DFT results

crystal; system; theory; shortest bond from adsorbate S to surface Ta [Å]
EtSH adsorbed on bare TaC(100); coverage 0.78 per nm², intact; rev-vdW-DF2; 2.69